Within PET-OMAD-S (machine-learned potential), Al2SbAs (space group P-4m2) ((3+3) SL) is found to have a compression modulus of 58 GPa.